formula  case  functional  remark  ¹⁷O NMR quadrupolar coupling parameter C_Q [MHz]
a-In–Ga–Zn–O with cation ratio In:Ga:Zn = 2:1:3  O atom (bonded to 1 In and 2 Zn; to 2 In and 2 Zn without the defect; 3.00 Å from the defect) at an O vacancy holding one H (charge +1; as H on metal; the missing O was bonded to 1 Ga and 3 Zn; nearest metals Zn at 1.8 Å, Zn at 2.0 Å, Zn at 2.3 Å, Ga at 2.9 Å and Zn at 3.4 Å)  HSE06 on r2SCAN geometries  such values missed their lab check; a learned potential made the glass  2.97